Calculated properties

amorphous InGaZnO4 of low density (5.24 g/cm³), O atom (bonded to 4 In; 3.54 Å from the defect) at an O vacancy (charge 0; the missing O was bonded to 1 In, 1 Ga and 1 Zn; nearest metals Ga at 1.5 Å, In at 1.9 Å, Zn at 3.0 Å, Zn at 3.4 Å and Zn at 3.7 Å) by r2SCAN (remark: not checked against measurements; a learned potential made the glass; with the core hole its sign may differ) => initial-state contribution to the O 1s binding energy shift from the average over O atoms in the defect-free film -0.20 eV, initial-state ΔBE(O 1s) vs. the same atom without the defect -0.02 eV